Calculated properties

Calculations on AlMo3 in Pm-3n, cubic (0.2 at.% Mo-rich) with RPBE + transition-state theory with r2SCAN vibrations (remark: the same calculation in r2SCAN missed its lab check on diffusion in compounds; a lower path may exist) yield an E_a(D_f.u., 300 °C) for net transport of whole formula units, non-tracer of 5.55 eV, a log10[D_f.u. (cm² s⁻¹)] for net mass transport of complete formula units, not tracer diffusion, at 100 °C of -75.1, a log10[D_f.u. (cm² s⁻¹)] for net mass transport of complete formula units, not tracer diffusion, at 300 °C of -49.3 and a log10[D_f.u. (cm² s⁻¹)] for net mass transport of complete formula units, not tracer diffusion, at 400 °C of -42.0.
With RPBE + transition-state theory with r2SCAN vibrations, we obtain for CoSi2 in Fm-3m, cubic (0.2 at.% Co-rich) (remark: the same calculation in r2SCAN missed its lab check on diffusion in compounds; a lower path may exist) an E_a(D_f.u., 300 °C) for net transport of whole formula units, non-tracer of 3.38 eV.
Calculations on LuSi in Cmcm, orthorhombic (0.2 at.% Lu-rich) with PBEsol + transition-state theory with r2SCAN vibrations (remark: the same calculation in r2SCAN missed its lab check on diffusion in compounds; a lower path may exist) yield an E_a of the formula-unit net-transport diffusivity (not tracer) at 300 °C, ∥ b of 4.84 eV, a log10 D_b of whole formula units (D_b in cm²/s, net transport along b, not tracer) at 100 °C of -65.9, a log10 D_b of whole formula units (D_b in cm²/s, net transport along b, not tracer) at 300 °C of -43.1 and a log10 D_b of whole formula units (D_b in cm²/s, net transport along b, not tracer) at 400 °C of -36.8.
With r2SCAN + transition-state theory with r2SCAN vibrations, we obtain for CaSi in Cmcm, orthorhombic (exactly stoichiometric) (remark: this method missed its lab check on diffusion in compounds; uses lower magnetic states in which it wasn't relaxed; a lower path may exist) a diffusion activation energy Q in the c direction at 300 °C for net transport of entire formula units (not tracer diffusion) of 2.67 eV, a log10 of the mass-transport (not tracer) diffusion coefficient of whole formula units in cm²/s at 100 °C along the c axis of -36.6, a log10 of the mass-transport (not tracer) diffusion coefficient of whole formula units in cm²/s at 300 °C along the c axis of -24.0, a log10 of the mass-transport (not tracer) diffusion coefficient of whole formula units in cm²/s at 400 °C along the c axis of -20.5, a pre-exponential factor of the net-transport (non-tracer) diffusion coefficient of whole formula units along the c axis of 0.3 cm²/s and a ΔV* of the net-transport diffusivity of whole formula units (not tracer), along c of 1.31 atomic volumes.
With r2SCAN + transition-state theory with r2SCAN vibrations, we obtain for NiAl3 in Pnma, orthorhombic (0.2 at.% Ni-rich) (remark: this method missed its lab check on diffusion in compounds; leaves out a mechanism that could be faster; a lower path may exist) a diffusion activation energy Q in the c direction at 300 °C for net transport of entire formula units (not tracer diffusion) of 1.72 eV, a log10 of the mass-transport (not tracer) diffusion coefficient of whole formula units in cm²/s at 100 °C along the c axis of -25.9, a log10 of the mass-transport (not tracer) diffusion coefficient of whole formula units in cm²/s at 300 °C along the c axis of -17.8, a log10 of the mass-transport (not tracer) diffusion coefficient of whole formula units in cm²/s at 400 °C along the c axis of -15.5, a pre-exponential factor of the net-transport (non-tracer) diffusion coefficient of whole formula units along the c axis of 0.002 cm²/s and a ΔV* of the net-transport diffusivity of whole formula units (not tracer), along c of 0.13 atomic volumes.
Calculations on CaAl2 in Fd-3m, cubic (exactly stoichiometric) with RPBE + transition-state theory with r2SCAN vibrations (remark: the same calculation in r2SCAN missed its lab check on diffusion in compounds; a lower path may exist) yield an E_a(D_f.u., 300 °C) for net transport of whole formula units, non-tracer of 1.93 eV, a log10[D_f.u. (cm² s⁻¹)] for net mass transport of complete formula units, not tracer diffusion, at 100 °C of -27.7, a log10[D_f.u. (cm² s⁻¹)] for net mass transport of complete formula units, not tracer diffusion, at 300 °C of -18.6 and a log10[D_f.u. (cm² s⁻¹)] for net mass transport of complete formula units, not tracer diffusion, at 400 °C of -16.0.
Calculations on NbSi2 in P6222, hexagonal (0.2 at.% Si-rich) with RPBE + transition-state theory with r2SCAN vibrations (remark: the same calculation in r2SCAN missed its lab check on diffusion in compounds; a lower path may exist) yield an activation energy for net-transport (non-tracer) diffusion of whole formula units in the basal plane at 300 °C of 4.13 eV, a base-10 logarithm of the in-plane (basal) formula-unit diffusion coefficient for net, non-tracer transport, in cm²/s, at 100 °C of -58.9, a base-10 logarithm of the in-plane (basal) formula-unit diffusion coefficient for net, non-tracer transport, in cm²/s, at 300 °C of -39.2 and a base-10 logarithm of the in-plane (basal) formula-unit diffusion coefficient for net, non-tracer transport, in cm²/s, at 400 °C of -33.9.
Calculations on YAl2 in Fd-3m, cubic (0.2 at.% Al-rich) with PBEsol + transition-state theory with r2SCAN vibrations (remark: the same calculation in r2SCAN missed its lab check on diffusion in compounds; a lower path may exist) yield an E_a(D_f.u., 300 °C) for net transport of whole formula units, non-tracer of 2.85 eV, a log10[D_f.u. (cm² s⁻¹)] for net mass transport of complete formula units, not tracer diffusion, at 100 °C of -37.0, a log10[D_f.u. (cm² s⁻¹)] for net mass transport of complete formula units, not tracer diffusion, at 300 °C of -25.9 and a log10[D_f.u. (cm² s⁻¹)] for net mass transport of complete formula units, not tracer diffusion, at 400 °C of -22.0.
With PBEsol + transition-state theory with r2SCAN vibrations, we obtain for ZrAl3 in Pm-3m, cubic (exactly stoichiometric) (remark: the same calculation in r2SCAN missed its lab check on diffusion in compounds; a lower path may exist) an E_a(D_f.u., 300 °C) for net transport of whole formula units, non-tracer of 2.55 eV, a log10[D_f.u. (cm² s⁻¹)] for net mass transport of complete formula units, not tracer diffusion, at 100 °C of -36.0, a log10[D_f.u. (cm² s⁻¹)] for net mass transport of complete formula units, not tracer diffusion, at 300 °C of -23.8 and a log10[D_f.u. (cm² s⁻¹)] for net mass transport of complete formula units, not tracer diffusion, at 400 °C of -20.5.
Calculations on YSi in Cmcm, orthorhombic (0.2 at.% Si-rich) with PBEsol + transition-state theory with r2SCAN vibrations (remark: the same calculation in r2SCAN missed its lab check on diffusion in compounds; a lower path may exist) yield an E_a of the formula-unit net-transport diffusivity (not tracer) at 300 °C, ∥ b of 2.89 eV, a log10 D_b of whole formula units (D_b in cm²/s, net transport along b, not tracer) at 100 °C of -41.1, a log10 D_b of whole formula units (D_b in cm²/s, net transport along b, not tracer) at 300 °C of -27.4 and a log10 D_b of whole formula units (D_b in cm²/s, net transport along b, not tracer) at 400 °C of -23.7.
With PBEsol + transition-state theory with r2SCAN vibrations, we obtain for IrSi in Pnma, orthorhombic (0.2 at.% Ir-rich) (remark: the same calculation in r2SCAN missed its lab check on diffusion in compounds; the perfect crystal would probably distort at 0 K; the crystal distorts easily, so it may depend on the cell; may not be converged with the cell's size; a lower path may exist) an E_a of the formula-unit net-transport diffusivity (not tracer) at 300 °C, ∥ b of 2.33 eV, a log10 D_b of whole formula units (D_b in cm²/s, net transport along b, not tracer) at 100 °C of -36.0, a log10 D_b of whole formula units (D_b in cm²/s, net transport along b, not tracer) at 300 °C of -25.0 and a log10 D_b of whole formula units (D_b in cm²/s, net transport along b, not tracer) at 400 °C of -22.0.
With PBEsol + transition-state theory with r2SCAN vibrations, we obtain for Pd2Si in P-62m, hexagonal (exactly stoichiometric) (remark: the same calculation in r2SCAN missed its lab check on diffusion in compounds; the crystal distorts easily, so it may depend on the cell; a lower path may exist) a diffusion activation energy Q in the c direction at 300 °C for net transport of entire formula units (not tracer diffusion) of 2.01 eV.
Calculations on NbAl3 in I4/mmm, tetragonal (stoichiometric, D0_22 structure) with RPBE + transition-state theory with r2SCAN vibrations (remark: the same calculation in r2SCAN missed its lab check on diffusion in compounds; leaves out a mechanism that could be faster; a lower path may exist) yield an activation energy for net-transport (non-tracer) diffusion of whole formula units in the basal plane at 300 °C of 4.34 eV, a base-10 logarithm of the in-plane (basal) formula-unit diffusion coefficient for net, non-tracer transport, in cm²/s, at 100 °C of -58.3, a base-10 logarithm of the in-plane (basal) formula-unit diffusion coefficient for net, non-tracer transport, in cm²/s, at 300 °C of -37.8 and a base-10 logarithm of the in-plane (basal) formula-unit diffusion coefficient for net, non-tracer transport, in cm²/s, at 400 °C of -32.1.
Calculations on AlNi in Pm-3m, cubic (0.2 at.% Ni-rich) with RPBE + transition-state theory with r2SCAN vibrations (remark: the same calculation in r2SCAN missed its lab check on diffusion in compounds; a lower path may exist) yield an E_a(D_f.u., 300 °C) for net transport of whole formula units, non-tracer of 2.63 eV, a log10[D_f.u. (cm² s⁻¹)] for net mass transport of complete formula units, not tracer diffusion, at 100 °C of -38.3, a log10[D_f.u. (cm² s⁻¹)] for net mass transport of complete formula units, not tracer diffusion, at 300 °C of -26.3 and a log10[D_f.u. (cm² s⁻¹)] for net mass transport of complete formula units, not tracer diffusion, at 400 °C of -22.8.
With r2SCAN + transition-state theory with r2SCAN vibrations, we obtain for Re2Al in I4/mmm (0.2 at.% excess Re) (remark: this method missed its lab check on diffusion in compounds; the path's top is no true saddle, so the barrier is a little low; a lower path may exist) a diffusion activation energy Q in the c direction at 300 °C for net transport of entire formula units (not tracer diffusion) of 6.93 eV, a log10 of the mass-transport (not tracer) diffusion coefficient of whole formula units in cm²/s at 100 °C along the c axis of -91.7, a log10 of the mass-transport (not tracer) diffusion coefficient of whole formula units in cm²/s at 300 °C along the c axis of -59.0, a log10 of the mass-transport (not tracer) diffusion coefficient of whole formula units in cm²/s at 400 °C along the c axis of -50.0, a pre-exponential factor of the net-transport (non-tracer) diffusion coefficient of whole formula units along the c axis of 90 cm²/s and a ΔV* of the net-transport diffusivity of whole formula units (not tracer), along c of 0.92 atomic volumes.
With r2SCAN + transition-state theory with r2SCAN vibrations, we obtain for RhSi in Pnma (0.2 at.% excess Si) (remark: this method missed its lab check on diffusion in compounds; a lower path may exist) an activation energy for net-transport (non-tracer) diffusion of whole formula units along the a axis at 300 °C of 3.03 eV, a base-10 logarithm of the formula-unit diffusion coefficient for net, non-tracer transport parallel to a, in cm²/s, at 100 °C of -44.4, a base-10 logarithm of the formula-unit diffusion coefficient for net, non-tracer transport parallel to a, in cm²/s, at 300 °C of -30.5, a base-10 logarithm of the formula-unit diffusion coefficient for net, non-tracer transport parallel to a, in cm²/s, at 400 °C of -26.4, a pre-exponential factor of the net-transport (non-tracer) diffusion coefficient of whole formula units along the a axis of 0.0001 cm²/s and an a-axis formula-unit diffusion activation volume for net mass transport, not tracer diffusion of 1.15 atomic volumes.
With PBEsol + transition-state theory with r2SCAN vibrations, we obtain for AlHf in Cmcm, orthorhombic (0.2 at.% Al-rich) (remark: the same calculation in r2SCAN missed its lab check on diffusion in compounds; a lower path may exist) an activation energy for net-transport (non-tracer) diffusion of whole formula units along the a axis at 300 °C of 3.92 eV, a base-10 logarithm of the formula-unit diffusion coefficient for net, non-tracer transport parallel to a, in cm²/s, at 100 °C of -55.3, a base-10 logarithm of the formula-unit diffusion coefficient for net, non-tracer transport parallel to a, in cm²/s, at 300 °C of -37.1 and a base-10 logarithm of the formula-unit diffusion coefficient for net, non-tracer transport parallel to a, in cm²/s, at 400 °C of -31.9.
Calculations on RuSi in Pm-3m, cubic (0.2 at.% Ru-rich) with PBEsol + transition-state theory with r2SCAN vibrations (remark: the same calculation in r2SCAN missed its lab check on diffusion in compounds; a lower path may exist) yield an E_a(D_f.u., 300 °C) for net transport of whole formula units, non-tracer of 4.31 eV, a log10[D_f.u. (cm² s⁻¹)] for net mass transport of complete formula units, not tracer diffusion, at 100 °C of -56.9, a log10[D_f.u. (cm² s⁻¹)] for net mass transport of complete formula units, not tracer diffusion, at 300 °C of -36.6 and a log10[D_f.u. (cm² s⁻¹)] for net mass transport of complete formula units, not tracer diffusion, at 400 °C of -31.0.
With r2SCAN + transition-state theory with r2SCAN vibrations, we obtain for W5Si3 in I4/mcm, tetragonal (exactly stoichiometric) (remark: this method missed its lab check on diffusion in compounds; leaves out a mechanism that could be faster; a lower path may exist) a diffusion activation energy Q in the c direction at 300 °C for net transport of entire formula units (not tracer diffusion) of 3.50 eV, a log10 of the mass-transport (not tracer) diffusion coefficient of whole formula units in cm²/s at 100 °C along the c axis of -48.2, a log10 of the mass-transport (not tracer) diffusion coefficient of whole formula units in cm²/s at 300 °C along the c axis of -31.7, a log10 of the mass-transport (not tracer) diffusion coefficient of whole formula units in cm²/s at 400 °C along the c axis of -27.2, a pre-exponential factor of the net-transport (non-tracer) diffusion coefficient of whole formula units along the c axis of 0.1 cm²/s and a ΔV* of the net-transport diffusivity of whole formula units (not tracer), along c of 0.45 atomic volumes.
With r2SCAN + transition-state theory with r2SCAN vibrations, we obtain for ZrSi2 in Cmcm (0.2 at.% excess Zr) (remark: this method missed its lab check on diffusion in compounds; a lower path may exist) an activation energy for net-transport (non-tracer) diffusion of whole formula units along the a axis at 300 °C of 2.26 eV, a base-10 logarithm of the formula-unit diffusion coefficient for net, non-tracer transport parallel to a, in cm²/s, at 100 °C of -37.9, a base-10 logarithm of the formula-unit diffusion coefficient for net, non-tracer transport parallel to a, in cm²/s, at 300 °C of -27.3, a base-10 logarithm of the formula-unit diffusion coefficient for net, non-tracer transport parallel to a, in cm²/s, at 400 °C of -24.3, a pre-exponential factor of the net-transport (non-tracer) diffusion coefficient of whole formula units along the a axis of 4e-08 cm²/s and an a-axis formula-unit diffusion activation volume for net mass transport, not tracer diffusion of -1.38 atomic volumes.
Calculations on TiSi2 in Fddd, orthorhombic (stoichiometric composition, axes labelled so that a < b < c) with PBEsol + transition-state theory with r2SCAN vibrations (remark: the same calculation in r2SCAN missed its lab check on diffusion in compounds; leaves out a mechanism that could be faster; a lower path may exist) yield an activation energy for net-transport (non-tracer) diffusion of whole formula units along the a axis at 300 °C of 5.09 eV, a base-10 logarithm of the formula-unit diffusion coefficient for net, non-tracer transport parallel to a, in cm²/s, at 100 °C of -67.5, a base-10 logarithm of the formula-unit diffusion coefficient for net, non-tracer transport parallel to a, in cm²/s, at 300 °C of -43.7 and a base-10 logarithm of the formula-unit diffusion coefficient for net, non-tracer transport parallel to a, in cm²/s, at 400 °C of -37.0.
With PBEsol + transition-state theory with r2SCAN vibrations, we obtain for Rh2Si in Pnma (0.2 at.% excess Si) (remark: the same calculation in r2SCAN missed its lab check on diffusion in compounds; a lower path may exist) an E_a of the formula-unit net-transport diffusivity (not tracer) at 300 °C, ∥ b of 1.49 eV, a log10 D_b of whole formula units (D_b in cm²/s, net transport along b, not tracer) at 100 °C of -26.6, a log10 D_b of whole formula units (D_b in cm²/s, net transport along b, not tracer) at 300 °C of -19.3 and a log10 D_b of whole formula units (D_b in cm²/s, net transport along b, not tracer) at 400 °C of -17.4.
With PBEsol + transition-state theory with r2SCAN vibrations, we obtain for VAl3 in I4/mmm, tetragonal (tetragonal D0_22, Al excess of 0.2 at.%) (remark: the same calculation in r2SCAN missed its lab check on diffusion in compounds; a lower path may exist) an activation energy for net-transport (non-tracer) diffusion of whole formula units in the basal plane at 300 °C of 3.70 eV, a base-10 logarithm of the in-plane (basal) formula-unit diffusion coefficient for net, non-tracer transport, in cm²/s, at 100 °C of -51.2, a base-10 logarithm of the in-plane (basal) formula-unit diffusion coefficient for net, non-tracer transport, in cm²/s, at 300 °C of -33.7 and a base-10 logarithm of the in-plane (basal) formula-unit diffusion coefficient for net, non-tracer transport, in cm²/s, at 400 °C of -28.9.
With RPBE + transition-state theory with r2SCAN vibrations, we obtain for Zr2Si in I4/mcm, tetragonal (0.2 at.% Si-rich) (remark: the same calculation in r2SCAN missed its lab check on diffusion in compounds; a lower path may exist) a diffusion activation energy Q in the c direction at 300 °C for net transport of entire formula units (not tracer diffusion) of 3.61 eV, a log10 of the mass-transport (not tracer) diffusion coefficient of whole formula units in cm²/s at 100 °C along the c axis of -52.6, a log10 of the mass-transport (not tracer) diffusion coefficient of whole formula units in cm²/s at 300 °C along the c axis of -35.6 and a log10 of the mass-transport (not tracer) diffusion coefficient of whole formula units in cm²/s at 400 °C along the c axis of -30.8.